Hf2S (P63/mmc) / DFT-r2SCAN / magnetic moment: 0.0 μB per atom
ThCl2F2 (C2/m) / DFT-r2SCAN / calculated band gap: 4.4 eV
DyRhPd6 (Fm-3m) / DFT-r2SCAN (remark: 4f moments left out) / magnetic moment: 0.0 μB per atom
lithium metaantimonate (C2/m) / DFT-HSE06 / calculated band gap: 4.7 eV
PbAs2O6 (P-31m) / r2SCAN+rVV10 / shear modulus: 63 GPa / Young's modulus: 164 GPa
Cs2Co3Se4 (Ibam) / DFT-r2SCAN / volume: 28 Å³ per atom
K2ZnO2 (I4/mmm) / DFT-PBE / magnetic moment: 0.0 μB per atom
Sr2InBSe5 (Pmc21) / DFT-r2SCAN / calculated band gap: 1.9 eV
NaCuTiF7 (Imma) / DFT-r2SCAN / calculated band gap: 1.2 eV
sodium aluminum dioxide (P63/mmc) / DFT-r2SCAN / density: 3.61 g/cm³ / cohesive energy: 5.36 eV/atom; vs observed: NaAlO2 (orthorhombic, Pna21): density 2.754 g/cm³
LaNi2B3 (C2/m), no spin / DFT-r2SCAN / bulk modulus: 145 GPa
CsCaFeTe3 (Cmcm) / r2SCAN+rVV10 / density: 4.64 g/cm³ / energy above competing phases: 57 meV/atom / cohesive energy: 3.60 eV/atom
spinel Y2CdTe4 (Fd-3m) / r2SCAN+rVV10 / magnetic moment: 0.0 μB per atom
CaAgUCl6 (P-3) / r2SCAN+rVV10 / shear modulus: 19 GPa / Young's modulus: 51 GPa
RbNaO (Pnma) / DFT-HSE06 / calculated band gap: 4.0 eV
Mg2OF2 (P-3m1) / r2SCAN+rVV10 / formation energy: -3.5 eV per atom
MgZr (P63/mmc) / r2SCAN+rVV10 / volume: 22 Å³ per atom
YbAuSb (P63mc) / DFT-r2SCAN / bulk modulus: 68 GPa
Ti2B5 (R-3m) / DFT-r2SCAN / formation energy: -0.6 eV per atom
CePt (Cmcm) / DFT-PBE / density: 11.75 g/cm³ / energy above competing phases: -75 meV/atom / cohesive energy: 6.02 eV/atom / states at Fermi level: 2.79 per eV per atom
KInTe2 (I4/mcm) / HSEsol / calculated least direct gap: 2.02 eV / density: 5.07 g/cm³
BaSrNiPoO6 (F-43m) / r2SCAN+U / formation energy: -2.0 eV per atom
elpasolite Cs2KFeF6 / the calculation of magnetocrystalline anisotropy (cubic symmetry alone, to second order) / self-consistent anisotropy constant K in r2SCAN: 0.00 MJ/m³ / self-consistent anisotropy energy per magnetic atom in r2SCAN: 0.000 meV / self-consistent anisotropy field in r2SCAN: 0.0 T / self-consistent bound on the energy product in r2SCAN: 0 kJ/m³ / self-consistent magnetic hardness κ in r2SCAN: 0.00
Gd8O5N4H2 (R3m) / DFT-r2SCAN / density: 8.50 g/cm³ / energy above competing phases: 45 meV/atom / cohesive energy: 6.14 eV/atom